Simulation summary

Compound, Case, Functional, Remark, Gallium-71 quadrupolar coupling C_Q [MHz], Electric field gradient asymmetry parameter
InGaZnO4 (amorphous), "Ga atom (neighbours O at 1.88, 1.90, 1.95 and 2.01 Å; H at 1.67 Å; nearest metal In at 2.95 Å; 1.67 Å from the defect) at an O vacancy holding two H (charge 0; as two H on metals; the missing O was bonded to 2 In, 1 Ga and 1 Zn; nearest metals Ga at 2.1 Å, In at 2.2 Å, Zn at 2.3 Å, In at 2.5 Å and Zn at 3.2 Å)", DFT-r2SCAN, "such values missed their lab check; a learned potential made the glass; the sign means little, as η is near 1", 8.3, 0.96